DFT results

amorphous SiOCN with 11% H (modelled as Si40O40N18C10H14), reaction Si-N + H2 → Si-H + H-N of one molecule with one Si-N bond, at one 1.75 Å bond picked for a low product, with the attacked Si bonded to 2 O and 2 N, and the leaving N to 3 Si at angles of 125° and 126° to the bond, in the product; r2SCAN+rVV10 (remark: the glass is a bond-switching model); atoms-in-molecules (AIM) charge on the Si undergoing attack 3.07 e; partial charge (Bader) on the leaving N -2.02 e; Bader charge on the attacking H atom of the molecule -0.64 e; Bader charge on the transferred H atom 0.48 e
non-crystalline SiC hydrogenated to 42 at.% H (cell formula Si40C44H60), reaction Si-Si + HF → Si-F + H-Si of one molecule with one Si-Si bond, at one 2.4 Å bond picked for a low transition state, with the attacked Si bonded to 3 C and 1 Si, and the leaving Si to 3 C and 1 Si at angles of 96°, 101° and 118° to the bond, at the transition state; r2SCAN+rVV10 (remark: the glass is a bond-switching model; other bonds change too); atoms-in-molecules (AIM) charge on the Si undergoing attack 2.66 e; partial charge (Bader) on the leaving Si 2.49 e; AIM charge on the fluorine atom from the reactant molecule -0.74 e; Bader charge on the transferred H atom -0.46 e
organosilica glass (SiCOH) with Si:CH3 = 3:2 (model composition Si27C18O45H54), reaction Si-O + H2 → Si-H + H-O of one molecule with one Si-O bond, at one 1.64 Å bond picked as typical, with the attacked Si bonded to 3 O and 1 C, and the leaving O to 2 Si at an angle of 134° to the bond, in the product; r2SCAN+rVV10 (remark: the glass is a bond-switching model); atoms-in-molecules (AIM) charge on the Si undergoing attack 3.01 e; partial charge (Bader) on the leaving O -1.45 e; Bader charge on the attacking H atom of the molecule -0.68 e; Bader charge on the transferred H atom 0.63 e
non-crystalline SiCN hydrogenated to 39 at.% H (cell formula Si36N22C28H54), reaction Si-N + H2S → Si-SH + H-N of one molecule with one Si-N bond, at one 1.77 Å bond picked for a low transition state, with the attacked Si bonded to 2 N and 2 C, and the leaving N to 1 H and 2 Si at angles of 116° and 118° to the bond, before the molecule comes; r2SCAN+rVV10 (remark: the glass is a bond-switching model); atoms-in-molecules (AIM) charge on the Si undergoing attack 2.87 e; partial charge (Bader) on the leaving N -1.93 e
FSG dielectric (SiOF) with [F] = 7 at.% (Si36F8O68), reaction Si-O + H2O → Si-OH + H-O of one molecule with one Si-O bond, at one 1.63 Å bond picked for a low transition state and for a low product, with the attacked Si bonded to 4 O, and the leaving O to 2 Si at an angle of 123° to the bond, at the transition state; r2SCAN+rVV10 (remark: the glass is a bond-switching model); atoms-in-molecules (AIM) charge on the Si undergoing attack 3.26 e; partial charge (Bader) on the leaving O -1.56 e; AIM charge on the oxygen atom from the reactant molecule -1.40 e; Bader charge on the transferred H atom 0.67 e
amorphous SiO2 of ordinary density, built by bond switching, reaction Si-O + H2O → Si-OH + H-O of one molecule with one Si-O bond, at one 1.63 Å bond picked for a low transition state, with the attacked Si bonded to 4 O, and the leaving O to 2 Si at an angle of 130° to the bond, with the molecule beside it, before it reacts; r2SCAN+rVV10 (remark: the glass is a bond-switching model); atoms-in-molecules (AIM) charge on the Si undergoing attack 3.28 e; partial charge (Bader) on the leaving O -1.62 e; AIM charge on the oxygen atom from the reactant molecule -1.34 e; Bader charge on the transferred H atom 0.67 e
OSG (SiCOH) with one methyl group per three Si atoms (modeled as Si30C10O55H30), reaction Si-CH3 + H2O → Si-OH + CH4 of one molecule with one Si-CH3 bond, at one 1.83 Å bond picked as typical, with the attacked Si bonded to O at 1.61, O at 1.62, O at 1.64 and C at 1.83 Å, and the leaving C to 3 H and 1 Si at angles of 110°, 111° and 112° to the bond, at the transition state; r2SCAN+rVV10 (remark: the glass is a bond-switching model); atoms-in-molecules (AIM) charge on the Si undergoing attack 3.21 e; partial charge (Bader) on the leaving C -0.64 e; AIM charge on the oxygen atom from the reactant molecule -1.34 e; Bader charge on the transferred H atom 0.49 e
hydrogenated amorphous silicon carbonitride (SiCN:H) with 21% H (modelled as Si46N32C26H28), reaction Si-C + HF → Si-F + H-C of one molecule with one Si-C bond, at one 1.91 Å bond picked for a low product, with the attacked Si bonded to 2 N and 2 C, and the leaving C to 1 H and 3 Si at angles of 84°, 114° and 122° to the bond, with the molecule beside it, before it reacts; r2SCAN+rVV10 (remark: the glass is a bond-switching model); atoms-in-molecules (AIM) charge on the Si undergoing attack 2.93 e; partial charge (Bader) on the leaving C -2.07 e; AIM charge on the fluorine atom from the reactant molecule -0.80 e; Bader charge on the transferred H atom 0.69 e
glassy Si2N2O, reaction Si-O + HF → Si-F + H-O of one molecule with one Si-O bond, at one 1.64 Å bond picked as typical, with the attacked Si bonded to 1 O and 3 N, and the leaving O to 2 Si at an angle of 114° to the bond, with the molecule beside it, before it reacts; r2SCAN+rVV10 (remark: a learned potential made the glass); atoms-in-molecules (AIM) charge on the Si undergoing attack 3.15 e; partial charge (Bader) on the leaving O -1.63 e; AIM charge on the fluorine atom from the reactant molecule -0.81 e; Bader charge on the transferred H atom 0.75 e
amorphous SiBCN with 8% H (modelled as Si28B24N54C8H10), reaction Si-C + H2 → Si-H + H-C of one molecule with one Si-C bond, at one 1.9 Å bond picked as typical, with the attacked Si bonded to 3 N and 1 C, and the leaving C to 2 B and 2 Si at angles of 99°, 107° and 119° to the bond, at the transition state; r2SCAN+rVV10 (remark: the glass is a bond-switching model; other bonds change too); atoms-in-molecules (AIM) charge on the Si undergoing attack 3.01 e; partial charge (Bader) on the leaving C -2.44 e; Bader charge on the attacking H atom of the molecule -0.40 e; Bader charge on the transferred H atom 0.05 e
glassy Si3N4, reaction Si-N + H2 → Si-H + H-N of one molecule with one Si-N bond, at one 1.74 Å bond picked as typical, with the attacked Si bonded to 4 N, and the leaving N to 3 Si at angles of 93° and 145° to the bond, in the product; r2SCAN+rVV10 (remark: a learned potential made the glass; the attacked bond doesn't fully break); atoms-in-molecules (AIM) charge on the Si undergoing attack 3.00 e; partial charge (Bader) on the leaving N -2.04 e; Bader charge on the attacking H atom of the molecule -0.70 e; Bader charge on the transferred H atom 0.47 e
SiN:H (amorphous, H content 20 at.%, model Si44N62H26), reaction Si-N + H2 → Si-H + H-N of one molecule with one Si-N bond, at one 1.75 Å bond picked for a low transition state, with the attacked Si bonded to 4 N, and the leaving N to 3 Si at angles of 116° and 133° to the bond, with the molecule beside it, before it reacts; r2SCAN+rVV10 (remark: the glass is a bond-switching model); atoms-in-molecules (AIM) charge on the Si undergoing attack 3.04 e; partial charge (Bader) on the leaving N -2.28 e; Bader charge on the attacking H atom of the molecule -0.03 e; Bader charge on the transferred H atom 0.02 e
SiOₓ glass (x = 1.75, simulated as Si40O70), reaction Si-Si + H2O → Si-OH + H-Si of one molecule with one Si-Si bond, at one 2.29 Å bond picked for a low transition state and as typical, with the attacked Si bonded to 3 O and 1 Si, and the leaving Si to 3 O and 1 Si at angles of 100°, 109° and 120° to the bond, at the transition state; r2SCAN+rVV10 (remark: the glass is a bond-switching model; other bonds change too); atoms-in-molecules (AIM) charge on the Si undergoing attack 3.13 e; partial charge (Bader) on the leaving Si 2.71 e; AIM charge on the oxygen atom from the reactant molecule -1.31 e; Bader charge on the transferred H atom -0.27 e
amorphous Si4O5N2, reaction Si-N + HF → Si-F + H-N of one molecule with one Si-N bond, at one 1.84 Å bond picked for a low product, with the attacked Si bonded to 3 O and 1 N, and the leaving N to 3 Si at angles of 110° and 142° to the bond, at the transition state; r2SCAN+rVV10 (remark: a learned potential made the glass); atoms-in-molecules (AIM) charge on the Si undergoing attack 3.18 e; partial charge (Bader) on the leaving N -2.18 e; AIM charge on the fluorine atom from the reactant molecule -0.79 e; Bader charge on the transferred H atom 0.67 e
CH2-bridged OSG (SiCOH) with CH2 at 25% of the bridging sites (modeled as Si32C16O48H32), reaction Si-O + HBr → Si-Br + H-O of one molecule with one Si-O bond, at one 1.62 Å bond picked as typical, with the attacked Si bonded to 4 O, and the leaving O to 2 Si at an angle of 136° to the bond, with the molecule beside it, before it reacts; r2SCAN+rVV10 (remark: the glass is a bond-switching model); atoms-in-molecules (AIM) charge on the Si undergoing attack 3.26 e; partial charge (Bader) on the leaving O -1.64 e; AIM charge on the bromine atom from the reactant molecule -0.28 e; Bader charge on the transferred H atom 0.26 e
borophosphosilicate glass with three B and two P to 14 Si (modelled as Si28B6P4O75), reaction Si-O + H2 → Si-H + H-O of one molecule with one Si-O bond, at one 1.62 Å bond picked as typical, with the attacked Si bonded to 4 O, and the leaving O to 2 Si at an angle of 143° to the bond, before the molecule comes; r2SCAN+rVV10 (remark: the glass is a bond-switching model); atoms-in-molecules (AIM) charge on the Si undergoing attack 3.27 e; partial charge (Bader) on the leaving O -1.63 e
amorphous Zn2SiO4, reaction Si-O + H2O → Si-OH + H-O of one molecule with one Si-O bond, at one 1.66 Å bond picked as typical, with the attacked Si bonded to 4 O, and the leaving O to 2 Si and 1 Zn at angles of 120° and 121° to the bond, with the molecule beside it, before it reacts; r2SCAN+rVV10 (remark: a learned potential made the glass; other bonds change too); atoms-in-molecules (AIM) charge on the Si undergoing attack 3.22 e; partial charge (Bader) on the leaving O -1.64 e; AIM charge on the oxygen atom from the reactant molecule -1.32 e; Bader charge on the transferred H atom 0.66 e
Si52N56H16 supercell representing Si-rich amorphous SiN:H with 13 at% H, reaction Si-H + HF → Si-F + H2 of one molecule with one Si-H bond, at one 1.48 Å bond picked as typical, with the attacked Si bonded to 1 H and 3 N, and the leaving H to 1 Si, in the product; r2SCAN+rVV10 (remark: the glass is a bond-switching model); atoms-in-molecules (AIM) charge on the Si undergoing attack 3.15 e; AIM charge on the fluorine atom from the reactant molecule -0.86 e
a-Si:H with 10 at.% H (H12Si108 model), reaction Si-H + H2 → Si-H + H2 of one molecule with one Si-H bond, at one 1.5 Å bond picked for a low transition state, with the attacked Si bonded to 1 H and 3 Si, and the leaving H to 1 Si, with the molecule beside it, before it reacts; r2SCAN+rVV10 (remark: a learned potential made the glass); atoms-in-molecules (AIM) charge on the Si undergoing attack 0.48 e; partial charge (Bader) on the leaving H -0.62 e; Bader charge on the attacking H atom of the molecule -0.13 e; Bader charge on the transferred H atom 0.00 e
amorphous SiO2 with one OH group to six Si (modelled as Si36O75H6), reaction Si-O + H2O → Si-OH + H-O of one molecule with one Si-O bond, at one 1.61 Å bond picked as typical, with the attacked Si bonded to 4 O, and the leaving O to 2 Si at an angle of 171° to the bond, before the molecule comes; r2SCAN+rVV10 (remark: the glass is a bond-switching model); atoms-in-molecules (AIM) charge on the Si undergoing attack 3.28 e; partial charge (Bader) on the leaving O -1.64 e
H-free amorphous silicon oxycarbide with 9 at.% C (Si42C10O64 model), reaction Si-O + HF → Si-F + H-O of one molecule with one Si-O bond, at one 1.68 Å bond picked for a low product, with the attacked Si bonded to 3 O and 1 C, and the leaving O to 2 Si at an angle of 125° to the bond, before the molecule comes; r2SCAN+rVV10 (remark: the glass is a bond-switching model); atoms-in-molecules (AIM) charge on the Si undergoing attack 3.14 e; partial charge (Bader) on the leaving O -1.61 e
SiOₓ glass (x = 1.5, simulated as Si44O66), reaction Si-Si + H2O → Si-OH + H-Si of one molecule with one Si-Si bond, at one 2.41 Å bond picked for a low transition state, with the attacked Si bonded to 2 O and 2 Si, and the leaving Si to 4 Si at angles of 97°, 118° and 121° to the bond, in the product; r2SCAN+rVV10 (remark: the glass is a bond-switching model); atoms-in-molecules (AIM) charge on the Si undergoing attack 2.44 e; partial charge (Bader) on the leaving Si 0.90 e; AIM charge on the oxygen atom from the reactant molecule -1.47 e; Bader charge on the transferred H atom -0.62 e
amorphous Y2Si2O7, reaction Si-O + H2O → Si-OH + H-O of one molecule with one Si-O bond, at one 1.57 Å bond picked for a low transition state, with the attacked Si bonded to 4 O, and the leaving O to 1 Si and 1 Y at an angle of 139° to the bond, with the molecule beside it, before it reacts; r2SCAN+rVV10 (remark: a learned potential made the glass; other bonds change too); atoms-in-molecules (AIM) charge on the Si undergoing attack 3.22 e; partial charge (Bader) on the leaving O -1.56 e; AIM charge on the oxygen atom from the reactant molecule -1.33 e; Bader charge on the transferred H atom 0.67 e